First-principles data

compound & symmetry & case & theory & remark & result \\
\hline
the reaction SiI3CH2CHCH2* → SiI2CH2CHCH2* + I* on Co/Si-terminated CoSi2(110) & - & - & harmonic transition-state theory on r²SCAN+rVV10//rev-vdW-DF2 & the same calculation in rev-vdW-DF2 missed its lab check on barriers & log₁₀ of the forward rate constant kf (s⁻¹) at 200 °C 7.2; log₁₀ of the forward rate constant kf (s⁻¹) at 300 °C 8.2; log₁₀ of the forward rate constant kf (s⁻¹) at 400 °C 8.9; lg(k_rev/s⁻¹) at 300 °C, site-normalised, unit coverages -8.2; log10 of the probability of reaction per surface impingement from the gas at 300 °C 0.0 \\
hydroxylated α-Al2O3(0001), with 15.3 bridging OH per nm² & - & reaction O-H* + B(NMe2)3 → O-B(NMe2)2* + HNMe2 (first ligand exchange), 1.37 nm² cell & HSE06-D3(BJ)//r²SCAN+rVV10 & not checked against measurements & reactant adsorption energy (negative if bound) -0.86 eV; energy of the separated products relative to the separated reactants 0.25 eV; reaction energy ΔE at the best site sampled, with reactants and products at infinite separation 0.06 eV; ΔE (separated reactants → adsorbed products, before desorption) -0.25 eV; energy change on desorption of the product molecule (adsorbed → gas) 0.50 eV \\
Ti & P6_3/mmc & Li on Ti's site at the top of the slip by 1/3[-12-10] on (10-10) & RPBE on r²SCAN geometries & not checked against measurements & E_seg at the site nearest the fault plane, negative for binding 0.072 eV; minimum segregation energy among sites near the fault, negative if attractive -0.164 eV \\
F/AlN(0001) at θ = 0.75 F per surface Al & - & surface Al atom (bonded to F and 3 N; 1.7 Å below the adsorbate-free surface's top heavy atom; one of 2 alike) beside reacted HBr (split into Br (on Al) and H (on F)), adsorbate coverage of 1.00 per nm² & r²SCAN on r²SCAN+rVV10 geometries & the slab has an unscreened polarization field; other products may be lower & initial-state Bader charge of Al (no core hole) 2.43 e; Bader atomic charge q(Al) in the core-hole final state, hole charge counted 2.78 e \\
monoclinic HfO2 & P21/c & Ti on Hf's site next to Y on Hf's site, charge 0, spin 1/2, about C1 symmetry, nucleus: O with 3 Hf at 2.16 to 2.19 Å and 1 O at 2.26 Å, with the most spin & HSE06 & a lower, rearranged state exists & ¹⁷O HFC principal value Aii (lowest in magnitude) 47.4 MHz; ¹⁷O HFC principal value Aii (second largest in magnitude) 48.2 MHz; ¹⁷O HFC principal value Aii (greatest in magnitude) -267 MHz; core-polarization contribution to the ¹⁷O isotropic hyperfine coupling constant 90.1 MHz \\
single Si vacancy in the near-interface region of Al2O3 on (001)-oriented Si & - & 8.6 Å into the Si from interface 2, the lower (001) face of Si against Al2O3, at a site bonded to 4 Si & HSE06 & one site in one model; a nearby site is lower; a lower state of another sort isn't counted; a broken-symmetry spin state; this method missed its lab check & effective Hubbard correlation energy U of the defect at charge +1 0.41 eV \\
α-quartz SiO2 & P3_221 & zirconium incorporated on the silicon sublattice paired with a fluorine interstitial, charge 0, spin 1/2, about C1 symmetry, nucleus: O with 1 Si at 1.67 Å and 1 Zr at 2.16 Å, with the most spin & HSE06 & - & ¹⁷O isotropic hyperfine coupling constant -41.8 MHz; electron–nuclear dipolar coupling constant T for ¹⁷O (A∥ = A_iso + 2T) -120 MHz; e²qQ/h for ¹⁷O -11.3 MHz; η_EFG 0.45; spin density integrated over the atom's Voronoi cell 0.744 electrons; spin-up minus spin-down s occupation in the atom's PAW sphere 0.011 electrons \\
reaction Rh(EtCp)(cod)* → Rh(EtCp)* + cod* on Rh(111) precovered with 10.2 H per nm² & - & 1.57 nm² cell, cod: 1,5-cyclooctadiene & harmonic transition-state theory on rev-vdW-DF2 & this method missed its lab check on clean surfaces' barriers; DFT didn't follow the whole path; may be too fast, as any rise to the separated fragments isn't counted & log₁₀ of the forward rate constant kf (s⁻¹) at 200 °C -1.1; log₁₀ of the forward rate constant kf (s⁻¹) at 300 °C 1.4; log₁₀ of the forward rate constant kf (s⁻¹) at 400 °C 3.2 \\
the reaction SiH3CH3* → CH3* + SiH3* on Si-terminated tetragonal WSi2(112) precovered with 12.9 O per nm² & - & 1.24 nm² cell & optB88-vdW//rev-vdW-DF2 & not checked against measurements; the surface itself rearranges; may include a further rebuilding of the surface & reaction energy with each species adsorbed separately -0.11 eV \\
amorphous In-Zn mixed oxide with a molar In-to-Zn ratio of 2:1 & - & O atom (bonded to 3 In and 1 Zn; 2.74 Å from the defect) at interstitial H (charge +1; as a hydroxyl; nearest metals Zn at 2.4 Å, In at 2.5 Å, In at 2.6 Å, In at 2.7 Å and Zn at 2.8 Å) & HSE06 on r²SCAN geometries & such values missed their lab check; a learned potential made the glass & nuclear quadrupole coupling constant C_Q of ¹⁷O 3.64 MHz \\
zinc-blende AlAs & F-43m & interstitial P, charge -1, no free-carrier scattering, 1e20 defects/cm³, 300 K, relaxation-time approximation & r²SCAN + T-matrix and Boltzmann transport & this method missed its lab check on dopants that give free carriers; the defect's scattering is probably a little low & ν at 50% cumulative κL 1.6 THz; MFP below which phonons contribute 50% of the lattice thermal conductivity 190 nm \\
Ga1 In1 O4 Zn1 & R3m & antimony incorporated on the zinc sublattice, ordered supercell, q = +2, 1 unpaired e⁻, free carriers excluded as phonon scatterers, averaged over all directions & HSE06 (partly with r²SCAN force constants) + T-matrix and Boltzmann transport & the same calculation in r2SCAN missed its lab check on dopants that give free carriers; the defect's scattering is probably a little low; leaves out scattering by the defect's spin or reorientation; the real, disordered material conducts heat much less well & lattice thermal conductivity κL (300 K, 1e17 defects/cm³) 24.5 W/mK; lattice thermal conductivity at 300 K for a defect concentration of 1 × 10¹⁸ cm⁻³ 23.8 W/mK; κL at 300 K with 1 × 10¹⁹ defects/cm³ 20.3 W/mK; kph (300 K, defect conc. 1e20 cm⁻³) 12.6 W/mK; phononic thermal conductivity at 300 K with 1 × 10²¹ defects per cubic centimetre 4.94 W/mK \\
copper diffusion along the Σ=5 (001) twist boundary of face-centred cubic Al & - & - & RPBE & the same calculation in r2SCAN missed its lab check & Cu interstitial/interstitialcy migration energy, [310] direction 0.52 eV \\
monoclinic Ga2O3 & - & selenium incorporated on the oxygen sublattice, O site, CN = 4 (Ga), d_avg = 2.01 Å, M = 0 μB (q = +4), 1 μB (q = +3), metastable at q = +3 & DD-r²SCAN & it has rearranged away from the named sites; one charge is never the lowest (negative U); an unsure charge correction; such values missed their lab check & lattice relaxation energy in charge state +4, starting from the relaxed structure of charge state +3 2.18 eV; Huang–Rhys factor S for relaxation in charge state +4 from the geometry of charge state +3 62; effective phonon energy at charge +4, +4/+3 configuration coordinate 32 meV; effective phonon energy at charge +3, +4/+3 configuration coordinate 38 meV \\
Sn–N bond breaking by HF2⁻(aq) in the Sn(OH)3-NHSn(OH)3 cluster model of an oxidized Sn nitride surface & - & 3 additional explicit waters, etchant concentration 1 mol/L, via initial coordination of the entering group to the metal & ωB97M-V/SMD//B3LYP-D4 & this method missed its lab check; the metal has fewer neighbors than in many solids, so may react far more easily than its film; the metal may hold too few waters; ωB97M-V's barriers on metals are below measured ones; forms with a further bridge, which can be much lower, were left out & gas-phase electronic contribution to ΔG‡ at 25 °C 64.4 kJ mol⁻¹; contribution of implicit solvation to the free energy of activation at 25 °C 13.3 kJ mol⁻¹; zero-point energy contribution to the Gibbs free energy of activation at 25 °C -4.6 kJ mol⁻¹; thermal enthalpy contribution to the Gibbs free energy of activation at 25 °C 1.2 kJ mol⁻¹; entropy term (-TΔS) of the free energy barrier at 25 °C -3.1 kJ mol⁻¹ \\
decomposition of MoO2Br* into MoOBr* and O* over the Mo/Si-terminated (110) facet of MoSi2 in its tetragonal phase & - & - & rev-vdW-DF2 & this method missed its lab check; only an estimate, as no saddle converged & intrinsic activation energy of the surface step, from the adsorbed reactant 0.33 eV \\
HfO2 in the tetragonal P42/nmc phase with 9.38% lanthanum and 9.38% vanadium substitution on the cation sublattice & - & relaxed lattice parameters and positions (zero stress), one Hf26La3V3O64 SQS, no configurational averaging & r2SCAN & not checked against measurements; the tetragonal cell is distorted, and is tetragonal only on average & direction-averaged optical permittivity 4.86 \\
a perfect crystal of fcc Cu & - & pulled normal to (335) at 0 K with the lateral lattice held and no shear, in its smallest cell, which allows no slip, tension positive & PBEsol & - & axial stress at an applied strain of 0% 0.1 GPa; axial stress at an applied strain of 3% 7.1 GPa; axial stress at an applied strain of 6% 12.5 GPa; axial stress at an applied strain of 9% 16.8 GPa; axial stress at an applied strain of 12% 20.0 GPa; axial stress at an applied strain of 15% 22.3 GPa \\
HfO2 (Pca2₁) doped with Sn at 6.25% of the cation sublattice & - & film orientation (001), biaxial strain -2%, one Hf30Sn2O64 SQS, switching path: uniform, polar ↔ spacer layer swap & LDA & not checked against measurements & ferroelectric switching barrier 79.0 meV per formula unit; end-point energy difference of the switching path (final minus initial) at fixed dopant arrangement 0.0 meV per formula unit; Psp (half the switching charge along c) 61.2 μC cm⁻² \\
Ir & Fm-3m & cleavage through a sheet of In on Ir sites in the (111) plane, 1 In per 4 primitive in-plane unit cells (planar density 3.91 × 10¹⁴ cm⁻²), electrically neutral cell, fracture plane between layers initially 2.22 Å apart & r2SCAN & - & tensile stress across the cleavage plane when rigidly opened by 0.25 Å 32.2 GPa; tensile stress across the cleavage plane when rigidly opened by 0.45 Å 37.1 GPa; tensile stress across the cleavage plane when rigidly opened by 0.65 Å 34.1 GPa; tensile stress across the cleavage plane when rigidly opened by 0.9 Å 26.8 GPa; tensile stress across the cleavage plane when rigidly opened by 1.4 Å 13.7 GPa; tensile stress across the cleavage plane when rigidly opened by 2.2 Å 4.01 GPa \\
gas-phase oxidative addition Rh(EtCp)(CO) + CH4 → RhH(EtCp)(CH3)(CO) & - & - & PW6B95-D3(BJ)//ωB97X-D3(BJ) & the same calculation in ωB97M-V missed its lab check on activation energies & TS enthalpy at 298 K relative to separated reactants (singlet pathway, step 2 of 2) -14.0 kJ mol⁻¹ \\
Zr2Al2O7 glass & - & reaction Zr-O + HBr → Zr-Br + H-O of one molecule with one Zr-O bond, for one 2.03 Å bond chosen for a low-energy transition state, attacked Zr bonded to 7 O, leaving O bonded to 1 Al and 2 Zr at 104° and 129° to that bond & r²SCAN+rVV10 & this method missed its lab check on reaction energies; a learned potential made the glass; other bonds change too; the search is unsure in glasses with a metal; the molecule falls apart with no barrier; the attacked bond doesn't fully break & reaction energy relative to the gas-phase molecule and the pristine glass (negative = exothermic) 0.37 eV \\
reaction Zr(N(CH3)2)4* → Zr(N(CH3)2)3* + N(CH3)2* on Al-terminated D023-ZrAl3(110) & - & - & optB88-vdW//rev-vdW-DF2 & the same calculation in rev-vdW-DF2 missed its lab check & intrinsic activation energy of the surface step, from the adsorbed reactant 0.21 eV; transition-state energy relative to the gas-phase reactant -2.46 eV \\
amorphous Ga-Zn oxide (Ga:Zn = 1:1) & - & O atom (neighbours Ga at 1.86 Å (which has 4 O), Ga at 1.89 Å (4 O), Zn at 1.96 Å (4 O); 3.16 Å from the defect) at an O vacancy (charge +2; the missing O was bonded to 2 Ga and 1 Zn; nearest metals Zn at 2.7 Å, Ga at 2.7 Å, Ga at 3.1 Å, Zn at 3.7 Å and Ga at 3.8 Å), 1 eV broadening, energy scale calibrated to ZnO's measured peak & r²SCAN with half a core hole & such values missed their lab check; a learned potential made the glass & O K-edge onset energy (σ = 0.25 Mb) 532.26 eV; intensity-weighted mean energy of the O K-edge absorption (528–548 eV) 538.80 eV; position of the 1st of 3 absorption peaks at the O K edge 535.8 eV; O K-edge XAS peak position (peak 2 of 3) 537.8 eV; energy of the 3rd of 3 absorption maxima at the oxygen K edge 542.3 eV \\